First-principles data

Compound & Space group & Case & Method & Remark & Result \\
\hline
zinc-blende GaAs & F-43m & Be on Ga's site next to a vacancy of As, net spin 0 μB at charge +2 and 1 μB at charge +1 & DFT-r2SCAN & one charge is never the lowest (negative U); such values missed their lab check & Franck–Condon relaxation energy in charge state +2 after a vertical transition from charge state +1 0.45 eV; HR factor, q = +2, starting at the q = +1 geometry 36; effective phonon energy at charge +2, +2/+1 configuration coordinate 12 meV; Franck–Condon relaxation energy in charge state +1 after a vertical transition from charge state +2 0.35 eV; HR factor, q = +1, starting at the q = +2 geometry 31; effective phonon energy at charge +1, +2/+1 configuration coordinate 11 meV \\
gaseous POI2 & - & name: diiodooxophosphorus & binary-encounter-Bethe (BEB) theory on G0W0 levels//ωB97X-D3(BJ) & this method missed its lab check & maximum total electron ionization cross section σ_max 15.1 Å² \\
cuprite Cu2O & - & defect pair of a Na dopant on a Cu site and a Zn dopant on a Cu site, most stable configuration of each charge state & HSEsol & not checked against measurements & lowest principal value of the force dipole tensor at defect charge q = +1, Fermi level at the top of the valence band (positive when it dilates the crystal) 7.0 eV; middle eigenvalue of the elastic dipole tensor, charge state +1, E_F at the valence band maximum (positive for lattice expansion) 8.0 eV; elastic dipole tensor, max. principal value (q = +1, E_F at VBM, > 0 for expansion) 9.5 eV \\
cubic Y2O3 & Ia-3 & defect pair of a N dopant on an O site and a N dopant on an O site, charge +3, spin 1/2, about C1 symmetry, nucleus: Y with 5 O at 2.13 to 2.29 Å and 1 N at 2.58 Å, 2.58 Å from the atom with the most spin & DD-PBE0 on HSE06 geometries & the isotropic part lacks core polarization & isotropic HFCC of ⁸⁹Y -9.22 MHz; anisotropic ⁸⁹Y hyperfine parameter b (A∥ = a + 2b) -1.56 MHz \\
Ge-Si bond-breaking step in wet etching of SiGe (modeled by the GeH2(SiH3)-SiH3 cluster) by liquid water & - & microsolvated with 1 extra H2O, in neat H2O, adduct-free direct route & ωB97M-V/SMD//B3LYP-D4 & this method missed its lab check; ωB97M-V's barriers for Ge and SiGe are far above those from measured etch rates & largest free energy barrier at 25 °C measured from the reactants or any preceding minimum 207.6 kJ/mol; log10 of the Eyring rate constant per bond (s⁻¹) in pure water at 25 °C -23.6 \\
a-InGaO (In:Ga = 2:1) & - & O atom (neighbours Ga at 1.89 Å (which has 4 O), Ga at 1.89 Å (4 O), In at 2.27 Å (5 O), In at 2.47 Å (6 O)), quenched structure 1, no defects, broadening of 1 eV, energy axis shifted so the ZnO peak matches experiment & LAK with a full core hole on r2SCAN geometries & not checked against measurements; a learned potential made the glass & maximum cross-section σ_max of the 1st of 4 O K-edge absorption peaks 1.33 Mb; absolute height of the 2nd of 4 peaks in the oxygen K-edge absorption spectrum 1.16 Mb; maximum cross-section of the 3rd of 4 peaks in the O K-edge absorption spectrum 0.67 Mb; O K-edge XAS intensity at the top of peak 4 of 4 (as a cross section) 0.30 Mb \\
reaction Ru(cymene)(chd)(g) + 43/3 O3(g) → Ru(s) + 16 CO2(g) + 11 H2O(g) & - & chd: 1,3-cyclohexadiene, cymene: p-cymene & CCSD(T) with measured sublimation enthalpies & - & ΔH_rxn(298 K) -116.03 eV \\
SiH2Cl2 adsorbed on bare Au(111) & - & coverage 0.86 per nm², intact & r2SCAN+rVV10 & this method missed its lab check; the real surface's reconstruction is left out & E_ads (negative for stable adsorption) -0.52 eV \\
a single Ga adatom on TiN(111), with a full layer of O in the places of the next N & - & - & rev-vdW-DF2 & the same calculation in r2SCAN+rVV10 missed its lab check on barriers; an idealized termination & hopping diffusion barrier E_hop along the lowest-barrier direction 0.035 eV \\
Mn substituting for Cu at the coincidence interface of Al-terminated θ-CuAl2(001) with two sheets of graphene & - & one solute atom per 1.08 nm², matched at 3:20 surface cells, rotated by 15°, graphene strained by 3.5% and -0.4% & r2SCAN+rVV10 & not checked against measurements; an idealized interface, with no sites tried inside the graphene & energy to move a solute from a substitutional site in bulk CuAl2 to the CuAl2 fracture surface (negative if bound) 0.23 eV \\
amorphous In-Ga-Zn-O (In:Ga:Zn = 1:1:4) & - & O atom (bonded to 1 Ga and 3 Zn; 3.11 Å from the defect) at an O vacancy (charge 0; the missing O was bonded to 2 Ga and 2 Zn; nearest metals Ga at 1.5 Å, Ga at 1.6 Å, Zn at 2.5 Å, Zn at 2.8 Å and Zn at 3.3 Å) & DFT-r2SCAN & such values missed their lab check; a learned potential made the glass; includes a lasting rearrangement of the glass & ¹⁷O quadrupole coupling constant (C_Q) -2.19 MHz; quadrupole asymmetry parameter η 0.76 \\
Be & P63/mmc & tensile loading in the [0001] direction, uniaxial stress state & DFT-r2SCAN & this method missed its lab check & ideal tensile strength σ_ideal at the first Cauchy stress maximum 24.9 GPa; theoretical strength as a fraction of the modulus of elasticity E 0.062 \\
α-Al2O3 & R-3c & Os on Al's site, charge +1, spin 1, about C1 symmetry, nucleus: O with 3 Al at 1.88 to 2.07 Å and 1 Os at 2.00 Å, 2.0 Å from the atom with the most spin & DD-PBE0 on HSE06 geometries & not fully relaxed & isotropic part of the ¹⁷O hyperfine tensor -3.18 MHz; ¹⁷O anisotropic hfi parameter (A∥ − a)/2 -4.21 MHz; ¹⁷O C_Q -3.24 MHz; Voronoi spin population of the atom 0.048 electrons \\
reaction Pt(MeCp)(CH3)3(g) + 18 N2O(g) → Pt(s) + 9 CO2(g) + 8 H2(g) + 18 N2(g) & - & - & ωB97M(2) with measured sublimation enthalpies & the same calculation in ωB97M-V missed its lab check & ΔH_rxn(298 K) -53.71 eV \\
aqueous cleavage of the Ge-Ge bond of Ge(GeH3)(OH)2-GeH3 (a cluster model of germanium) by HF with HCl & - & 3 additional explicit water molecules, 1 M preassociated etchant, associative pathway & ωB97M-V/C-PCM//B3LYP-D4 & this method missed its lab check & Gibbs free energy of the reactant complex relative to the separated reactants at 25 °C 5.2 kJ/mol \\
amorphous In-Ga-Zn-O (In:Ga:Zn = 1:4:1) & - & O atom (bonded to 1 In, 1 Ga and 1 Zn; 2.82 Å from the defect) at an O vacancy (charge 0; the missing O was bonded to 3 Ga; nearest metals Ga at 1.4 Å, Ga at 1.7 Å, Ga at 2.4 Å, Ga at 3.5 Å and In at 3.6 Å) & DFT-r2SCAN & such values missed their lab check; a learned potential made the glass & ¹⁷O quadrupole coupling constant (C_Q) 5.54 MHz; quadrupole asymmetry parameter η 0.85 \\